Calculated properties

With LAK, we obtain for Cd₂HgSTe₂ (Imm2, no. 44) (remark: doubtful: it includes the strain energy of another functional's geometry) a ΔH_f of -0.4 eV/atom.
Calculations on Cd₂HgSSe₂ (P1, no. 1) with MACE-MPA-0 (machine-learned potential) yield a ΔH_f of -0.5 eV/atom.
Calculations on ordered CdBeS₁.₅Se₀.₅ (Amm2, no. 38) with GGA-PBEsol yield a ΔH_f of -0.7 eV/atom.
With GGA-PBEsol, we obtain for ordered K₀.₅Na₀.₅C (Pmmn, no. 59) a ΔH_f of 0.3 eV/atom.